At the harmonic transition-state theory on r2SCAN+rVV10//rev-vdW-DF2 level, Ru(0001): cyclo[C(CH<sub>2</sub>CH<sub>3</sub>)CH<sub>2</sub>CH<sub>2</sub>CH<sub>2</sub>CH<sub>2</sub>CH<sub>2</sub>]* → cyclo[C(CH<sub>2</sub>CH<sub>3</sub>)CH<sub>2</sub>CH<sub>2</sub>CH<sub>2</sub>CH<sub>2</sub>CH]* + H* (remark: the same calculation in rev-vdW-DF2 missed its lab check on barriers) shows a log10 of the rate constant of the forward reaction in s⁻¹ at 200 °C of 7.8, a log10 of the rate constant of the forward reaction in s⁻¹ at 300 °C of 8.7, a log10 of the rate constant of the forward reaction in s⁻¹ at 400 °C of 9.3 and a common logarithm of the rate constant of the back reaction in s⁻¹ per site, at 300 °C and unit coverages of 1.3.
At the HSE06 on r2SCAN geometries level, an O atom (neighbours Ga at 1.84 Å (which has 4 O), Zn at 1.94 Å (4 O), In at 2.06 Å (5 O); 2.62 Å from the defect) at an O vacancy (charge +1; the missing O was bonded to 1 In, 1 Ga and 2 Zn; nearest metals Zn at 2.2 Å, Ga at 2.3 Å, In at 2.5 Å, Zn at 2.7 Å and Zn at 2.9 Å) in amorphous indium gallium zinc oxide with an atomic ratio of In:Ga:Zn = 1:1:2 (remark: a learned potential made the glass; this form is never the stable one in HSE06) shows a s-orbital spin population in the atom's PAW sphere of 0.008 electrons and a p-orbital spin population in the atom's PAW sphere of 0.042 electrons.
At the harmonic transition-state theory on RPBE//rev-vdW-DF2 level, the reaction cyclo[CH2CH2CH2CH2CH2]* → cyclo[CH2CH2CH2CH2CH]* + H* on Si-terminated hexagonal MoSi2(10-11) (remark: the barrier may be too low, as DFT didn't follow the whole path) shows a common logarithm of the rate constant of the back reaction in s⁻¹ per site, at 300 °C and unit coverages of -2.3 and a log10 of the reactive sticking probability at 300 °C of -20.9.
According to LAK on r2SCAN geometries, an O atom (bonded to 1 In and 2 Ga; 3.53 Å from the defect) at an O vacancy holding one H (charge -1; as H on metal; the missing O was bonded to 2 In and 1 Ga; nearest metals In at 1.6 Å, In at 2.0 Å, In at 2.9 Å, In at 3.5 Å and Ga at 3.5 Å) in low-density amorphous InGaZnO<sub>4</sub> (5.24 g/cm³) (remark: such values missed their lab check; a learned potential made the glass; metals trap two of the electrons, and in HSE06 such forms are almost never as stable as charge +1; the sign means little, as η is near 1) has a NQCC C_Q for ¹⁷O of 4.41 MHz.
According to LAK on r2SCAN geometries, an O atom (bonded to 4 In at 2.10 to 2.42 Å) in In<sub>2</sub>O<sub>3</sub> with an amorphous structure (pristine, quenched model 4) (remark: such values missed their lab check; a learned potential made the glass) has a NQCC C_Q for ¹⁷O of 3.65 MHz.
According to optB88-vdW//rev-vdW-DF2, CHOH adsorbed on Rh(111) already carrying 9.9 CO adsorbates per square nanometre (A = 1.01 nm²) (remark: the same calculation in rev-vdW-DF2 missed its lab check on clean surfaces) has a ΔE<sub>f</sub> (vs. CH<sub>4</sub>(g), H<sub>2</sub>O(g), H<sub>2</sub>(g)) of 1.33 eV and a shift in adsorption energy vs. the clean surface (positive if weaker) of 0.12 eV.
At the LAK + Boltzmann transport with a constant mean free path level, β-LiSn in I4<sub>1</sub>/amd, no. 141 (r²SCAN geometry) (remark: not checked against measurements) shows a [ρ(B) − ρ(0)]/ρ(0) (orbital, B ⊥ J, mean of three axes, Bλ = 100 T nm) of 4.3 %, a [ρ(B) − ρ(0)]/ρ(0) (orbital, B ⊥ J, mean of three axes, Bλ = 1000 T nm) of 93 %, a longitudinal orbital MR (three-axis average, field × mean free path = 100 T nm) of 2.5 % and a longitudinal orbital MR (three-axis average, field × mean free path = 1000 T nm) of 34 %.
According to DFT (r2SCAN), the N–Zn complex (N<sub>O</sub>–Zn<sub>Sn</sub>) in cassiterite (tin dioxide) (q = +3) (remark: such values missed their lab check, which had only other elements) has a ΔE<sub>B</sub>(Sn 3d) w.r.t. perfect bulk (initial-state approx., 1 atom, 3.0 Å from defect center) of 1.28 eV, a ΔE<sub>B</sub>(Sn 3d) w.r.t. perfect bulk (initial-state approx., 1 atom, 3.5 Å from defect center) of 1.36 eV, a ΔE<sub>B</sub>(Sn 3d) w.r.t. perfect bulk (initial-state approx., 1 atom, 3.7 Å from defect center) of 1.31 eV and a ΔE<sub>B</sub>(Sn 3d) w.r.t. perfect bulk (initial-state approx., 1 atom, 3.8 Å from defect center) of 1.29 eV.
At the PBE0-D3(BJ)//ωB97X-D3(BJ) level, the gas-phase dissociative ionization e⁻ + GeCpMe3 → GeMe3 + Cp⁺ + 2 e⁻ (remark: not checked against measurements) shows a thermochemical threshold E<sub>th</sub>(0 K) of 10.94 eV.
According to hybrid DFT (HSE06), an O vacancy with added F near the interface of amorphous HfO2 on amorphous In2O3 (0.6 Å into the amorphous In2O3 from interface 1) (remark: one site in one model; a lower structure may be missing; not checked against measurements) has a F binding energy with E<sub>F</sub> at the valence band edge of a-In<sub>2</sub>O<sub>3</sub> (free-atom reference, positive = bound) of 2.55 eV, a binding energy with respect to atomic F (positive = exothermic binding) at E<sub>F</sub> = E<sub>V</sub> + E<sub>g</sub>/2 of amorphous In<sub>2</sub>O<sub>3</sub> of 3.57 eV and an energy released on binding a free F atom, with the Fermi level at the conduction-band minimum of amorphous In<sub>2</sub>O<sub>3</sub> of 4.59 eV.
According to binary-encounter-Bethe (BEB) theory on Hartree-Fock orbitals with an ωB97M-V threshold, gaseous AlCl(OH2) (name: aquachloroaluminium) (remark: not checked against measurements) has a maximum total electron-impact ionization cross section of 9.10 Å² and an incident electron energy at maximum ionization cross section of 62 eV.
According to HSE06 on r2SCAN geometries, a Ga atom (neighbours O at 1.84, 1.88 and 1.89 Å; nearest metal Ga at 3.17 Å; 1.64 Å from the defect) with the most spin in its sphere at an O vacancy (charge +1; the missing O was bonded to 3 Ga; nearest metals Ga at 1.6 Å, Ga at 2.3 Å, Ga at 2.5 Å, Ga at 2.9 Å and Ga at 3.3 Å) in amorphous ternary oxide containing gallium and zinc in a mole ratio of 5 to 1 (remark: not checked against measurements; a learned potential made the glass; it may ionize in a larger cell; this method's Ga and In couplings were 30 to 70% too small in two measured radicals; the isotropic part lacks core polarization; this form is never the stable one in HSE06) has an a<sub>iso</sub> for ⁶⁹Ga of 3054 MHz, a ⁶⁹Ga hyperfine tensor eigenvalue closest to zero of 2977 MHz, an intermediate-magnitude principal value of the ⁶⁹Ga hyperfine tensor of 2978 MHz and a ⁶⁹Ga hyperfine tensor eigenvalue of greatest magnitude of 3208 MHz.